DFT results

Formula & Space group & System & Method & Remark & Result \\
\hline
BiTa$_3$O$_9$ (bismuth tantalum oxide) & P2$_1$/m, no. 11 & conduction electrons & HSE06 + SOC & - & Seebeck coefficient (1e+18 cm⁻³ doping, 900 K) -813 μV K⁻¹; Seebeck coefficient (1e+19 cm⁻³ doping, 900 K) -615 μV K⁻¹; Seebeck coefficient (1e+20 cm⁻³ doping, 900 K) -417 μV K⁻¹; Seebeck coefficient (1e+21 cm⁻³ doping, 900 K) -218 μV K⁻¹ \\
WSb$_2$O$_6$ & P$\bar{1}$, no. 2 & - & DFT-r2SCAN & - & Fröhlich coupling constant α for electrons 2.65; conduction-band polaron binding energy 159 meV; electron-polaron mass m$_{pol}$ 1.8 m₀; Fröhlich α (holes) 3.50; hole polaron binding energy 216 meV; average energy of the polar longitudinal-optic modes 58 meV \\
Ca$_3$B$_2$O$_6$ & P$\bar{1}$, no. 2 & - & DFT-r2SCAN & has imaginary modes; without LO-TO splitting & highest-frequency Γ mode without LO–TO splitting 1303 1/cm \\
ordered Mg$_{0.5}$Zn$_{0.5}$O & R$\bar{3}$m, no. 166 & - & DFT-r2SCAN & - & relative change in cell parameter a (%) for a relative volume change of 1% 0.34; percentage change in lattice constant c for a volume change of 1% 0.33 \\
SnZnTeO$_6$ & P321, no. 150 & conduction electrons & r²SCAN + SOC & - & Seebeck coefficient (1e+18 cm⁻³ doping, 900 K) -468 μV K⁻¹; Seebeck coefficient (1e+19 cm⁻³ doping, 900 K) -274 μV K⁻¹; Seebeck coefficient (1e+20 cm⁻³ doping, 900 K) -109 μV K⁻¹ \\
Tm-Ag-Sn compound TmAgSn & P6$_3$mc, no. 186 & - & DFT-r2SCAN & - & plasma frequency ω$_p$ 2.1 eV; root-mean-square Fermi velocity 0.56 ×10⁶ m/s; total density of states at E$_F$ (spin up + spin down) 0.12 per eV per atom; electron-phonon coupling parameter λ$_{ep}$ 0.09; electron–phonon transport coupling constant λ$_{tr}$ 0.10; phonon energy at 50% of the integrated transport EPC strength λ$_{tr}$ 11 meV \\
CdAg$_2$GeTe$_2$Se$_2$ & C2, no. 5 & conduction electrons & HSE06 + SOC & - & (S²σ/τ)_max at T = 300 K 3.0 ×10¹⁰ W/(m K² s); (S²σ/τ)_max at T = 600 K 9.7 ×10¹⁰ W/(m K² s); (S²σ/τ)_max at T = 900 K 19 ×10¹⁰ W/(m K² s) \\
Ca$_2$MgSb$_2$ (calcium magnesium antimonide) & Cmc2$_1$, no. 36 & - & DFT-HSE06 & - & ion-clamped dielectric constant 9.12; n 3.02; optical anisotropy Δn 0.043; R (below E$_g$) 0.252; optical polarizability 25.8 Å³ per formula unit \\
ordered Sr$_{0.25}$Ca$_{0.75}$S & Cmmm, no. 65 & - & DFT-r2SCAN & - & rms displacement u$_{rms}$ of Sr along [100] at T = 298 K 0.086 Å; root-mean-square displacement of strontium atoms along b at 298 K 0.085 Å; square root of the c-axis mean-square displacement (MSD) of Sr at 298 K 0.084 Å; rms displacement u$_{rms}$ of Ca along [100] at T = 298 K 0.091 Å; root-mean-square displacement of calcium atoms along b at 298 K 0.091 Å; square root of the c-axis mean-square displacement (MSD) of Ca at 298 K 0.092 Å \\
BaLaAlO$_4$ (barium lanthanum aluminum oxide) & P2$_1$2$_1$2$_1$, no. 19 & - & DFT-r2SCAN & - & n (E ∥ a) 1.935; n (E ∥ b) 1.982; n$_c$ 1.962 \\
Ag2MgGeSe4 & I-4 & electrons & r²SCAN + SOC & - & peak relaxation-time-normalized power factor at 300 K with S at least 100 μV K⁻¹ in absolute value 1.4 ×10¹⁰ W/(m K² s); peak relaxation-time-normalized power factor at 600 K with S at least 100 μV K⁻¹ in absolute value 4.0 ×10¹⁰ W/(m K² s); peak relaxation-time-normalized power factor at 900 K with S at least 100 μV K⁻¹ in absolute value 17 ×10¹⁰ W/(m K² s) \\
YAuTe$_2$ (yttrium gold telluride) & Amm2, no. 38 & conduction electrons & HSE06 + SOC & - & Seebeck coefficient (1e+18 cm⁻³ doping, 300 K) -1 μV K⁻¹; Seebeck coefficient (1e+19 cm⁻³ doping, 300 K) -1 μV K⁻¹; Seebeck coefficient (1e+20 cm⁻³ doping, 300 K) -1 μV K⁻¹; Seebeck coefficient (1e+21 cm⁻³ doping, 300 K) 0 μV K⁻¹ \\
InB$_3$O$_6$ & C2, no. 5 & - & DFT-r2SCAN & - & ion-clamped dielectric constant 2.66; ionic dielectric constant 2.79; n 1.63; optical anisotropy Δn 0.109; R (below E$_g$) 0.057; optical polarizability 10.2 Å³ per formula unit \\
Ca2Nb2O7 & Cmc21 & - & DFT-r2SCAN & signs depend on the cell's orientation & piezoelectric tensor component e$_{15}$ -0.84 C/m2; piezoelectric tensor component e$_{24}$ 2.25 C/m2; piezoelectric tensor component e$_{31}$ 0.86 C/m2; piezoelectric tensor component e$_{32}$ 0.38 C/m2; piezoelectric tensor component e$_{33}$ -2.19 C/m2 \\
ScInS$_3$ (scandium indium sulfide) & P2$_1$/m, no. 11 & T = 300 K & r²SCAN+rVV10 & - & lattice thermal conductivity κ$_L$ 1.9 W/m-K; isotopically pure lattice thermal conductivity 1.9 W/m-K; κ$_{lat}$ (grain size 100 nm) 1.5 W/m-K; lattice thermal diffusivity 1.3 mm²/s; heat capacity at constant volume (C$_v$) 1.53 MJ/(m³ K); heat-capacity-weighted anharmonic linewidth-to-frequency ratio in percent 4.3 \\
RbGaCr2O8 & C2/m & - & DFT-r2SCAN & - & relative change in cell parameter a (%) for a relative volume change of 1% 0.53; percentage b-axis strain at 1% volumetric strain -0.01; percentage change in lattice constant c for a volume change of 1% 0.42 \\